| Formula | Case | Method | Remark | E_ads (negative for stable adsorption) [eV] |
|---|---|---|---|---|
| SiH2I2 adsorbed on amorphous SiO2 with 4.1 OH per nm² | coverage 0.69 per nm², intact | ωB97M-V//r2SCAN+rVV10 | the same calculation in r2SCAN+rVV10 missed its lab check; one small patch, and a learned potential made the glass; the surface is metastable, as it has a lower form | -0.75 |